Computed values

With DFT-r2SCAN, we obtain for a slab cut parallel to the (100) plane of TaIr$_2$Ga (~8 Å thick ({110} of the parent tetragonal lattice), outermost Ga replaced by Cd) (remark: doubtful) a density of states within about 0.2 eV of the Fermi level of 0.699 states/eV per atom.
With r2SCAN+D3(BJ)-ATM, we obtain for a neutral Ba vacancy (4-fold site) in monoclinic Ba$_3$CuIn (C2/m, #12) (30-atom host supercell, chemical potentials taken from the elemental phases) (remark: doubtful: a reported test of magnetic order or of stability may not show what is said of it) a formation energy of 1.21 eV.
With DFT-r2SCAN, we obtain for tetragonal Ti$_4$FeNi (P4/mmm, #123) a formation energy of -0.19 eV/atom.
With SevenNet-l3i5 (machine-learned potential), we obtain for the (111) surface of Sr2Rh (Fm-3m) (8.3 Å film) a surface energy of 0.19 J/m2.
Calculations on the (101) surface of LaCr2P2 (I4/mmm) (7.1 Å film) with DFT (LDA) (remark: doubtful) yield a net magnetic moment of 0.48 μB/atom.
Calculations on Sr2Bi2O2S3 (C2/m) with DFT-r2SCAN yield a mean electron effective mass of 0.42 m_e.
With DFT-r2SCAN, we obtain for monoclinic La$_6$Co$_2$N (C2/m, #12) a lattice constant a of 15.54 Å, a lattice constant b of 3.982 Å, a lattice constant c of 9.027 Å, a density of 5.985 g/cm³, a mean distance to the nearest neighbour of 2.449 Å and a β of the conventional cell of 106.4 °.
Calculations on trigonal HfZr$_2$C$_3$ (P$\bar{3}$m1, #164) with r2SCAN+rVV10+SOC yield a calculated band gap of 0.00 eV.
Calculations on rhombohedral In$_7$As$_3$Sb$_4$ (R3m, #160) with PET-OMat-S (machine-learned potential) yield an elastic constant C44 of 16.80 GPa, a Poisson's ratio (Hill average) of 0.294 and a Vickers hardness (empirical estimate) of 2.912 GPa.
With DFT-HSE06, we obtain for a neutral O vacancy (next to 1 Na and 3 Zn) in monoclinic KNaZn$_3$O$_4$ (Cm, #8) (27 atoms per supercell) a calculated widest gap near the Fermi level of 2.891 eV and a calculated gap between filled and empty levels of 2.891 eV.
With PET-OMAD-S+D3(BJ) (machine-learned potential), we obtain for trigonal LiLuSTe (P3m1, #156) a lowest optical phonon at the zone centre (negative if imaginary) of 77.90 cm⁻¹.
Calculations on tetragonal Ti$_2$TaGe(110) surface (P4/mmm, #123) (7.0 Å thick) with DFT-PBEsol yield a density of states within about 0.2 eV of the Fermi level of 0.973 states/eV per atom.